First-principles data

| Formula | Space group | System | Theory | Remark | Result |
|---|---|---|---|---|---|
| amorphous Ga-Zn oxide (Ga:Zn = 1:5) | - | mean spectrum of 8 random O atoms, defect-free, quenched sample 4, 1 eV broadening, energy scale calibrated to ZnO's measured peak | r²SCAN with half a core hole | such values missed their lab check; a learned potential made the glass | photon energy at which the O K-edge absorption cross section first reaches 0.25 Mb 532.05 eV; centre of gravity of the oxygen K-edge X-ray absorption spectrum over 528–548 eV 538.77 eV; photon energy at the only peak of the oxygen K-edge X-ray absorption spectrum 537.1 eV |
| interstitial K in amorphous Ta3N5 | - | net charge +1, mean of the cells | DFT (r2SCAN) | not checked against measurements; a learned potential made the glass; a lower path may be missing; the glass settles at the lowest site, which raises the barrier | ΔE‡ for 10 Å migration from the lowest-energy site 5.79 eV |
| wurtzite GaN | - | tin replacing gallium paired with lithium replacing gallium, ground-state configuration in each charge state | DFT (r2SCAN) | the spin is unsure; one charge would lose its carrier to a band; not checked against measurements | ε(+1/0) − E_v -0.02 eV; pressure coefficient of ε(+1/0) − E_V -2 meV/GPa; d[E_C − ε(+1/0)]/dP 38 meV/GPa |
| zinc-blende GeSi | F-43m | Ag on Ge's site, ordered model, charge -1, no free-carrier scattering | r²SCAN + T-matrix and Boltzmann transport | this method missed its lab check on dopants that give free carriers; rough, as its electronic state depends on the k-points; the real, disordered material conducts heat much less well; sensitive to a small gap between the defect's levels | lattice thermal conductivity κ_L (300 K, 1e17 defects/cm³) 125 W m⁻¹ K⁻¹; phononic thermal conductivity at 300 K with 1 × 10¹⁸ defects per cubic centimeter 109 W m⁻¹ K⁻¹; lattice thermal conductivity κ_l (300 K, 1e19 defects/cm³) 72.2 W m⁻¹ K⁻¹; lattice thermal conductivity κ_L (300 K, 1e20 defects/cm³) 30.6 W m⁻¹ K⁻¹ |
| gaseous Co(vtms)(CO)2(NO) | - | name: dicarbonyl(nitrosyl)(vinyltrimethylsilane)cobalt | ωB97M-V//ωB97X-D3(BJ) | spin-contaminated | cation relaxation energy (E_relaxed − E_neutral geometry) -0.67 eV; anion energy change on optimisation from the neutral molecule's geometry -0.57 eV |
| amorphous InGaO_x (In/Ga = 1/2) | - | O atom (bonded to 1 In and 2 Ga at 1.84 to 2.14 Å), pristine, quenched model 3 | LAK on r²SCAN geometries | such values missed their lab check; a learned potential made the glass | C_Q (e²qQ/h) of ¹⁷O 5.35 MHz |
| zinc-blende ZnS | F-43m | nitrogen replacing sulfur, spin magnetic moments of 1 and 0 μB in charge states +2 and +1, respectively | DD-r²SCAN | it has rearranged away from the named sites | ε(+2/+1) − E_v 0.34 eV; E_c − ε(+2/+1) 3.59 eV |
| freestanding (100)-oriented tetragonal ZrO2 (P42/nmc) thin film with a thickness of 8 cation layers | - | orientation given for a 3.6 × 3.6 × 5.2 Å bulk cell, 2×1 slab cell, adsorbate-free | r²SCAN+rVV10 | not checked against measurements; it may have no barrier to the lower form; only metastable; the k-mesh can miss a band edge | higher of the two faces' vacuum levels minus the valence band edge energy 6.94 eV; ionisation energy on the lower-vacuum-level side 5.60 eV; electron affinity (EA) at the higher-vacuum-level face 3.93 eV; E_EA on the low-vacuum-level side of the slab 2.59 eV; computed band gap E_g (counting any surface states) 3.01 eV |
| Ga1 In1 O4 Zn1 | P2/m | oxygen self-interstitial paired with hafnium replacing indium, cation-ordered structure, In site coordinated by 6 O, average distance 2.19 Å, total magnetic moment 1 μB for q = 0 and 0 μB for q = -1 | DFT (r2SCAN) | one charge is never the lowest (negative U); this method missed its lab check | ε(0/-1) − E_v 1.43 eV; E_c − ε(0/-1) 0.36 eV |
| a-SiO2 with 2.1 OSiMe3/nm² and 2.1 OH/nm² | - | surface O atom (bonded to Si; accepting an H bond from O; 3.5 Å below the adsorbate-free surface's top heavy atom) beside reacted 1,3-dimethylimidazol-2-ylidene (turned into C5H9N2 (with H from the slab, with no bond to the surface)), adsorption density 0.69 nm⁻² | HSE06 ΔSCF on r²SCAN+rVV10 geometries | its lab check passed, but had no case like this; one small patch, and a learned potential made the glass; the surface is metastable, as it has a lower form; other products may be lower | O 1s core ionization energy (relative to the vacuum level of the surface with no adsorbate, calibrated using one experimental peak) 534.66 eV; XPS chemical shift of O 1s from the substrate component -2.88 eV |
| Al1 Rh1 | Pm-3m | zinc replacing rhodium, chemical potentials bounded by the elemental phases or spontaneous vacancy formation, competing compounds not considered | optB86b-vdW on r²SCAN geometries | not checked against measurements | defect formation energy of dissolved Zn, Rh-rich chemical potentials, bulk Zn reference 2.57 eV; defect formation energy of dissolved Zn, Al-rich chemical potentials, bulk Zn reference 0.84 eV |
| the reaction Al(CH3CH(CH2)CH3)3I* + Cu* → Al(CH3CH(CH2)CH3)2I* + Cu(CH3CH(CH2)CH3)* on Al/Cu-terminated η2-CuAl(001) (axes b < c < a) | - | - | harmonic transition-state theory on r²SCAN+rVV10//rev-vdW-DF2 | the same calculation in rev-vdW-DF2 missed its lab check on barriers; DFT didn't follow the whole path | log10 of the site-normalized forward rate constant in s⁻¹ at unit coverages, 200 °C 8.8; log10 of the site-normalized forward rate constant in s⁻¹ at unit coverages, 300 °C 9.5; log10 of the site-normalized forward rate constant in s⁻¹ at unit coverages, 400 °C 9.9; 300 °C reverse rate constant per site at unit coverages, log10(k/s⁻¹) -1.0 |
| M-phase (P21/c) HfO2 (111) film with 6 layers of metal ions and vacuum on both sides | - | bare, doped with 2 N for O and 1 O vacancy per 49 Å² cell, dopants in the second cation layer | PBEsol on r²SCAN+rVV10 geometries | not checked against measurements; includes a lasting rearrangement of the host; includes a move of the O vacancy to the surface | dopant solution energy referenced to NH3 (taken up) and H2O (released) 2.652 eV per N; doping-induced shift of the dopant-side vacuum level relative to the far-side vacuum level -0.70 eV |
| surface reaction Cu(hfac)(cod)* -> Cu(cyclo[CH2CH2CHCHCH2CHCHCH])(hfac)* + H* over the Al-terminated (001) surface of θ-phase CuAl2 precovered with 3.8 CH3 per nm² | - | 1.83 nm² cell, cod: 1,5-cyclooctadiene, hfac: hexafluoroacetylacetonate | harmonic transition-state theory on rev-vdW-DF2 | this method missed its lab check on clean surfaces' barriers; the surface itself rearranges; the search may have missed a lower arrangement of the layer; may be too fast, as any rise to the separated fragments isn't counted | log10 of the reactive sticking coefficient at 300 °C, neglecting site blocking by the layer 0.0 |
| initially bare Al(110), then modified (added Br: 4.4 per nm²) | - | recoil ejection of Br from the surface, kick along the outward normal to the Br atom, which has 1 Br-Al bond to the surface and is outermost, 0.90 nm² cell at 0 K | r²SCAN molecular dynamics | this method missed its lab check on differences between elements' cohesive energies | recoil threshold E_th, Br removed as BrAl 3.77 eV |
| the gas-phase reaction Zn(C2H5)2 → ZnH(C2H5) + C2H4 | - | - | PBE0-D3(BJ) | the same calculation in ωB97M-V missed its lab check | Δ_rH(298 K) 115.1 kJ/mol; reaction entropy at 298 K and 1 bar 140 J/(mol K) |
| BiSbTe3 | P2/m | Mo on Bi's site, an ordered alloy | r²SCAN+rVV10 | - | QTAIM charge of the Mo atom with the defect in the 0 charge state 0.91 e |
| RuH2(PF3)4 on H-precovered Ru(0001) (10.1 H/nm²) | - | periodic surface cell of 1.59 square nanometres | optB88-vdW//rev-vdW-DF2 | the same calculation in rev-vdW-DF2 missed its lab check on clean surfaces; an adsorbed state may be short-lived; it may split as it lands; the search may have missed a lower arrangement of the layer; it binds differently on the clean surface | shift in adsorption energy vs. the clean surface (positive if weaker) 0.10 eV |
| gas-phase ion-pair formation e⁻ + AlCl2(NHtBu) → AlCl2⁻ + NHtBu⁺ (rearranged) + e⁻ | - | - | CCSD(T)//ωB97X-D3(BJ) | not checked against measurements | reaction threshold energy from thermochemistry at 0 K 7.04 eV |
| 4H-SiC | P6_3mc | antisite silicon on the carbon sublattice paired with arsenic replacing silicon, 4H polytype, charge 0, spin 1/2, on the hexagonal site of C and the quasi-cubic site of Si, about Cs symmetry, nucleus: C with 4 Si at 1.89 Å, 3.56 Å from the atom with the most spin, mean of 2 alike | PBEsol on HSE06 geometries | this charge is never the stable one | ¹³C Fermi contact term a 30.4 MHz; anisotropic ¹³C HFC A_aniso (A∥ = A_iso + 2A_aniso) 0.15 MHz; N↑ − N↓ in the atom's Voronoi cell 0.007 electrons |
| zinc-blende ZnSe | F-43m | zinc monovacancy (V_Zn), charge state -2 | r²SCAN + T-matrix | not checked against measurements; the defect's scattering is probably a little low; a charged defect's resonance can depend on the cell's size; a lower structure may have been missed; this charge state may not be the stable one | lowest phonon resonance frequency (sharp or broad resonance) in the scattering phase shifts 3.0 THz |
| rock-salt MgO | - | vanadium replacing magnesium, charge 0, spin 3/2, about Oh symmetry, nucleus: V with 6 O at 2.14 Å, part of the defect and with the most spin | hybrid DFT (HSE06) | transition-metal guests' couplings missed their lab check; the orbital term is left out, and may be large | ⁵¹V HFC tensor eigenvalue with the smallest absolute value -131 MHz; second-strongest principal component of the vanadium-51 hyperfine coupling -131 MHz; A(⁵¹V) principal value (largest in magnitude) -131 MHz; core spin-polarization contribution to A_iso(⁵¹V) -225 MHz |
| alpha-Al2O3 | - | aluminum self-interstitial, spin magnetic moments of 0 and 1 μB in charge states +3 and +2, respectively | hybrid DFT (HSE06) | one charge is never the lowest (negative U); from an extrapolated curve; such barriers missed their lab check, and real ones can be far lower | Marcus barrier height for electron trapping at the defect with charge +3 0.22 eV; Marcus activation energy for hole capture by the defect in charge state +2 1.59 eV |
| LaF3(0001) facet | - | ligand transfer F* + TiBr4 → Br* + TiFBr3, which hands Br to a top La atom (originally bonded to 9 F), in-plane supercell area: 1.33 nm2 | r²SCAN+rVV10 | not checked against measurements; other bonds change too | overall reaction energy, separated reactants to separated products -0.35 eV; energy of reaction from the isolated reactants to the adsorbed products, without desorption -1.70 eV; E_des of the gaseous product 1.35 eV |
| polar orthorhombic (Pca21) ZrO2 with Al on 3.12% of the cation sites and V on 3.12% of the cation sites | - | stress-free, one quasi-random Zr30AlVO64 cell, uniform polarization reversal with oxygen crossing the cation planes, through Pbcm | r²SCAN+rVV10 | - | anion switching displacement relative to the cations (mean) 0.780 Å; average effective charge carried by an anion during switching -2.03 e |
| gaseous B(vinyl)2 | - | name: divinylboron | G0W0@ωB97X-D3(BJ)//ωB97X-D3(BJ) | not checked against measurements | binding energy of the occupied level numbered 7 from the HOMO, degenerate sets counted once 13.1 eV; binding energy of the occupied level numbered 8 from the HOMO, degenerate sets counted once 14.7 eV; binding energy of the occupied level numbered 9 from the HOMO, degenerate sets counted once 14.9 eV; binding energy of the occupied level numbered 10 from the HOMO, degenerate sets counted once 16.0 eV; binding energy of the occupied level numbered 11 from the HOMO, degenerate sets counted once 16.4 eV; binding energy of the occupied level numbered 12 from the HOMO, degenerate sets counted once 19.5 eV |
| Al2O3/In-terminated InP(001) | - | In atom (bonded to 2 O at 2.09 to 2.25 Å and 2 P at 2.52 to 2.60 Å; 0.0 Å from the defect's centre; 0.6 Å into the InP from the interface) at an In dangling bond (backed by two P and one O) (charge +1; 0.6 Å into the InP from the interface) in a stack | r²SCAN ΔSCF on HSE06 geometries | atoms' shifts narrowly missed their lab check; one small model of the interface; the defect has rebonded away from its first site | In 3d chemical shift relative to the same atom in the absence of the defect 0.94 eV |
| Ruddlesden-Popper Sr5Sn4O13 | - | stress-free, space group Cmc21, the ideal Ruddlesden-Popper cell's axes a ≤ b | DFT (LDA) | the same calculation in PBEsol on the r2SCAN+rVV10 structure missed its lab check | high-frequency dielectric constant along a 4.24; ε_∞ along b 4.24; ε_∞ along c 4.21 |
| AlN, layered hexagonal, buckling suppressed by constraint, cation-site dopants Zn (8.33%) and Hf (8.33%) | - | lattice-matched in plane to wurtzite (0001), biaxially strained by 0%, one SQS supercell (Al40Zn4Hf4N48) | HSE06 on r²SCAN+rVV10 geometries | this method missed its lab check | computed band gap E_g (counting any defect levels) 3.26 eV |
| SiH3CH3* dissociation to SiH2CH3* + H* over Cl-precovered (10.3 nm⁻²), Si-terminated C54-TiSi2(111) | - | periodic surface cell of 1.36 square nanometres | harmonic transition-state theory on rev-vdW-DF2 | this method missed its lab check on clean surfaces' barriers; the surface itself rearranges; the layer rearranges into a lower form than its reference; the layer has a lower arrangement that the search missed; the barrier may be too high, as the path starts above the reactants' lowest state; counts from the reactant's rearranged layer; the top may be too high, as its layer is in a higher form than the reactant's; may include a further rebuilding of the surface | log10 k_fwd (s⁻¹) at 200 °C -4.4; log10 k_fwd (s⁻¹) at 300 °C -1.7; log10 k_fwd (s⁻¹) at 400 °C 0.2 |
| diffusion of the pair of substitutional Nb and a vacancy on Al sites along the Σ3 (111)[1-10] symmetric tilt grain boundary in CsCl-type IrAl | - | - | DFT-PBEsol | not checked against measurements | migration energy along [1-10] 2.28 eV; migration energy along [11-2] 2.28 eV; minimum migration barrier over directions, relative to the bulk value -1.52 eV; migration barrier in the easiest direction minus the bulk's, plus the segregation energy -2.04 eV |
| subsurface interstitial H under the Pd(111) surface | - | the most weakly bound atom of an adsorbed layer of 10.1 H atoms/nm² (6 per cell), with the others left on the surface, most stable site up to 2.15 Å deep | rev-vdW-DF2 | - | max. host atom displacement (combined effect of all H in the cell) 0.09 Å; substrate deformation energy per supercell caused by all its H atoms 0.09 eV |